compound & case & method & Mo-O Wiberg bond order (bond to the leaving group) & intrinsic atomic orbital (IAO) charge on the Mo center [e] & leaving O atom charge (IAO) [e] \\
\hline
Mo-O acid hydrolysis TS with H$_{3}$O⁺ in water, MoO$_{2}$(OH)-OMoO$_{2}$OH cluster model of MoO$_{3}$ & no further explicit waters, etchant at 1 mol/L, hydrolysis; at this point: Mo-O breaks & ωB97M-V/SMD//B3LYP-D4 & 0.05 & 1.97 & -0.61 \\